DFT results

Q: What does r²SCAN+U+rVV10 give for TlBiCuCl6 (C2)?
A: The mean Bader basin volume V$_{Bader}$ of Tl is 32.2 Å3, the mean Bader basin volume V$_{Bader}$ of Bi is 20.6 Å3, the mean Bader basin volume V$_{Bader}$ of Cu is 11.1 Å3 and the mean Bader basin volume V$_{Bader}$ of Cl is 32.0 Å3.

Q: What does r2SCAN give for Ba2Pd4AuSn3 (P-4m2)?
A: The mean Bader basin volume V$_{Bader}$ of Ba is 26.0 Å3, the mean Bader basin volume V$_{Bader}$ of Pd is 23.3 Å3, the mean Bader basin volume V$_{Bader}$ of Au is 24.9 Å3 and the mean Bader basin volume V$_{Bader}$ of Sn is 23.8 Å3.

Q: What does r2SCAN give for Al$_{2}$Ag$_{4}$Mg (R$\bar{3}$m, rhombohedral)?
A: The mean Bader basin volume V$_{Bader}$ of Mg is 5.8 Å3, the mean Bader basin volume V$_{Bader}$ of Ag is 23.5 Å3 and the mean Bader basin volume V$_{Bader}$ of Al is 11.9 Å3.

Q: What does r2SCAN give for InScSr (P6$_{3}$/mmc, hexagonal)?
A: The mean Bader basin volume V$_{Bader}$ of Sr is 21.2 Å3, the mean Bader basin volume V$_{Bader}$ of Sc is 18.4 Å3 and the mean Bader basin volume V$_{Bader}$ of In is 50.5 Å3.

Q: What does r2SCAN give for AlTaMn$_{2}$ (P4/mmm, tetragonal)?
A: The mean Bader basin volume V$_{Bader}$ of Mn is 14.9 Å3, the mean Bader basin volume V$_{Bader}$ of Ta is 16.4 Å3 and the mean Bader basin volume V$_{Bader}$ of Al is 11.7 Å3.

Task: estimate the r2SCAN result for ReHo$_{3}$O$_{7}$ (C222$_{1}$, orthorhombic).
Answer: mean Bader basin volume V$_{Bader}$ of Ho 13.0 Å3, mean Bader basin volume V$_{Bader}$ of Re 10.7 Å3 and mean Bader basin volume V$_{Bader}$ of O 13.2 Å3

Task: estimate the r²SCAN+rVV10 result for FrMgP (P4/nmm).
Answer: mean Bader basin volume V$_{Bader}$ of Fr 41.4 Å3, mean Bader basin volume V$_{Bader}$ of Mg 6.7 Å3 and mean Bader basin volume V$_{Bader}$ of P 41.9 Å3

Task: estimate the r²SCAN+U result for CuBiLaBaO$_{5}$ (P4mm, tetragonal).
Answer: mean Bader basin volume V$_{Bader}$ of Ba 24.8 Å3, mean Bader basin volume V$_{Bader}$ of La 17.5 Å3, mean Bader basin volume V$_{Bader}$ of Bi 22.0 Å3, mean Bader basin volume V$_{Bader}$ of Cu 10.8 Å3 and mean Bader basin volume V$_{Bader}$ of O 14.1 Å3